Computed values

| Compound | Space group | System | Method | Remark | Result |
|---|---|---|---|---|---|
| Al1 N1 | - | nanosheet, -1.6% biaxial strain in its plane | rev-vdW-DF2 | - | strain energy Es 15.02 meV/atom; mean normal membrane stress (tension positive) -3.667 N/m |
| monoclinic Ge2 Ni1 Pd1 | P21/m, No. 11 | +1.5% biaxial strain in the (001) plane | SevenNet-l3i5 (machine-learned potential) | - | strain energy Es 1.395 meV/atom; mean in-plane stress σ∥ (positive = tensile) 0.948 GPa |
| NbWS4 | - | sheet, +1.2% biaxial strain in its plane | PET-MAD-S 1.6 (machine-learned potential) | - | strain energy Es 3.965 meV/atom; mean normal membrane stress (tension positive) 1.681 N/m |
| In4TeSe2S | P3m1 | -3.6% uniaxial strain along [1-100] | PBE+D3(BJ) | - | strain energy Es 6.499 meV/atom; stress along the uniaxial loading direction (positive for tension) -1.912 GPa |
| tetragonal Al2 As1 Sb1 | P-4m2, No. 115 | -1% biaxial strain in the (001) plane | MACE-MPA-0 (machine-learned potential) | - | strain energy Es 1.263 meV/atom; mean in-plane stress σ∥ (positive = tensile) -0.772 GPa |
| shandite Co3In2S2 | - | +1.5% shear strain between [0001] and [11-20] | SevenNet-0 (machine-learned potential) | - | strain energy Es 0.410 meV/atom; stress in shear 0.548 GPa |
| tetragonal Co1 Mn3 Ni8 | P4/mmm, No. 123 | +1.12% shear strain between [001] and [100] | MEAM (force field) | - | strain energy Es 0.407 meV/atom; stress in shear 1.032 GPa |
| orthorhombic Cl1 Cu1 In1 P1 | I212121, No. 24 | +2% biaxial strain in the (001) plane | PBEsol | - | strain energy Es 3.601 meV/atom |
| rhombohedral Bi2 Te3 | R-3m, No. 166 | +1.6% biaxial strain in the (0001) plane, other dimensions held | GFN1-xTB (tight binding) | - | strain energy Es 5.897 meV/atom; mean in-plane stress σ∥ (positive = tensile) 1.823 GPa |
| tetragonal C1 N1 Ti2 | P4/mmm, No. 123 | -1.6% uniaxial strain along [100] | PET-MAD-S 1.6 (machine-learned potential) | - | strain energy Es 3.162 meV/atom; stress along the uniaxial loading direction (positive for tension) -6.481 GPa |
| monoclinic O3 Sn2 Zn1 | C2/m, No. 12 | +1% biaxial strain in the (001) plane | r2SCAN | - | strain energy Es 1.396 meV/atom; mean in-plane stress σ∥ (positive = tensile) 1.586 GPa |
| cubic perovskite SrNbO3 | - | +2.4% biaxial strain in the (001) plane, other dimensions held | SCAN | doubtful: it includes the strain energy of another functional's geometry | strain energy Es 34.24 meV/atom |
| tetragonal Hf1 O2 | P42/nmc, No. 137 | -1% biaxial strain in the (001) plane | MACE-MPA-0 (machine-learned potential) | - | strain energy Es 4.141 meV/atom; mean in-plane stress σ∥ (positive = tensile) -6.003 GPa |
| MgZnO2 | R-3m | +1.6% biaxial strain in the (0001) plane | PBEsol | - | strain energy Es 5.026 meV/atom; mean in-plane stress σ∥ (positive = tensile) 5.443 GPa |
| monoclinic O4 Si1 Ti1 | C2, No. 5 | +2% biaxial strain in the (010) plane | MACE-MPA-0 (machine-learned potential) | - | strain energy Es 4.263 meV/atom; mean in-plane stress σ∥ (positive = tensile) 2.166 GPa |
| trigonal S1 Se1 Zn2 | P3m1, No. 156 | +0.75% biaxial strain in the (0001) plane | MACE-MPA-0 (machine-learned potential) | - | strain energy Es 0.991 meV/atom; mean in-plane stress σ∥ (positive = tensile) 0.949 GPa |
| monoclinic Mg7 O8 Zn1 | P2/m, No. 10 | +2.4% shear strain between [100] and [010] | PBEsol | - | strain energy Es 2.060 meV/atom; stress in shear 2.937 GPa |
| Ga1 In3 Te4 | - | nanosheet, -3% biaxial strain in its plane | PBE | doubtful | strain energy Es 14.72 meV/atom |
| Sn2ZrTiO6 | Pmm2 | -1.5% uniaxial strain along [010] | MACE-MPA-0 (machine-learned potential) | - | strain energy Es 0.993 meV/atom; stress along the uniaxial loading direction (positive for tension) -1.417 GPa |
| trigonal Hg2 S1 Te1 | P3m1, No. 156 | -1% uniaxial strain along [0001] | PBEsol | - | strain energy Es 0.626 meV/atom; stress along the uniaxial loading direction (positive for tension) -0.595 GPa |
| chalcopyrite BeGeP2 | - | +1.5% uniaxial strain along [001] | RPBE | - | strain energy Es 1.526 meV/atom; stress along the uniaxial loading direction (positive for tension) 1.874 GPa |
| monoclinic Ge1 N8 Si5 | Pm, No. 6 | -3% biaxial strain in the (001) plane | PET-MAD-S 1.6 (machine-learned potential) | - | strain energy Es 28.29 meV/atom; mean in-plane stress σ∥ (positive = tensile) -14.56 GPa |
| tetragonal Hf1 O4 Zr1 | I41/a, No. 88 | +2% biaxial strain in the (001) plane | r2SCAN | - | strain energy Es 15.54 meV/atom; mean in-plane stress σ∥ (positive = tensile) 11.26 GPa |
| monoclinic Al5 Cu3 | Pm, No. 6 | +1% uniaxial strain along [100] | EAM (force field) | - | strain energy Es 0.434 meV/atom; stress along the uniaxial loading direction (positive for tension) 0.950 GPa |
| cubic Mo1 O6 W1 | Fm-3m, No. 225 | +2.4% biaxial strain in the (001) plane, other dimensions held | PET-OMAD-S (machine-learned potential) | - | strain energy Es 28.38 meV/atom; mean in-plane stress σ∥ (positive = tensile) 12.97 GPa |
| orthorhombic Hf3 O8 Sn1 | Pmm2, No. 25 | +1% uniaxial strain along [100] | PBE | - | strain energy Es 0.586 meV/atom; stress along the uniaxial loading direction (positive for tension) 1.727 GPa |
| Pb2SSe | R-3m | +1.5% shear strain between [1-100] and [0001] | RPBE | - | strain energy Es 0.815 meV/atom; stress in shear 0.587 GPa |
| monoclinic Pt1 S1 Se1 | C2/m, No. 12 | +3% biaxial strain in the (010) plane | PBE+D3(BJ) | - | strain energy Es 12.95 meV/atom; mean in-plane stress σ∥ (positive = tensile) 3.527 GPa |
| Sn2Si3Ge5 | I-4m2 | -1.2% biaxial strain in the (001) plane | vdW-DF | doubtful | strain energy Es 2.527 meV/atom |
| triclinic Hf2 O8 Sn1 Zr1 | P1, No. 1 | +2.4% uniaxial strain along [001], other dimensions held | PET-OMat-S (machine-learned potential) | - | strain energy Es 5.749 meV/atom; stress along the uniaxial loading direction (positive for tension) 6.152 GPa |
| alpha-NaAlO2 | - | +1% uniaxial strain along [1-100] | PET-OMat-S (machine-learned potential) | - | strain energy Es 0.790 meV/atom; stress along the uniaxial loading direction (positive for tension) 2.639 GPa |
| trigonal La2 O3 | P-3m1, No. 164 | -1.2% biaxial strain in the (10-10) plane | LDA | - | strain energy Es 2.200 meV/atom; mean in-plane stress σ∥ (positive = tensile) -1.762 GPa |